Computed values

r2SCAN+rVV10 run on unsupported (111) nanosheet comprising 6 cationic layers of orthorhombic Pca21-Hf0.5Zr0.5O2, polar axis c, Hf and Zr in alternate planes, with 1 × (OH⁻ added on the positive face and H⁺ added on the negative face), doped with 1 Ge for Hf per 45 Å² cell, dopants in the outermost cation layer at the polarization's negative face (remark: not checked against measurements; includes a lasting rearrangement of the host; sensitive to the arrangement of H; the k-mesh can miss a band edge) finished: IE (positive polar face) = 6.58 eV, ionization potential (IP) of the negative polar face = 5.99 eV, electron affinity E_vac − E_C on the side with positive bound polarization charge = 2.95 eV, electron affinity (negative polarization face) = 2.36 eV, calculated E_g (counting any surface states) = 3.6 eV
one-shot HSE06 on r2SCAN+rVV10 orbitals and geometries run on free-standing 8-cation-layer film of hexagonal P-3m1 La2O3 with (11-20) faces, hkl in the 3.9 × 3.9 × 6.1 Å cell setting, 4 H2O/41 Å² adsorbed on each face (remark: not checked against measurements; some molecules are loosely bound and turn easily; sensitive to the arrangement of H; the k-mesh can miss a band edge) finished: ionization energy of the surface with the higher vacuum level = 6.33 eV, ionization energy of the surface with the lower vacuum level = 6.15 eV, depth of the conduction band minimum below the higher of the two surface vacuum levels = 0.87 eV, electron affinity (EA) on the lower-vacuum-level side = 0.68 eV, calculated E_g (counting any surface states) = 5.5 eV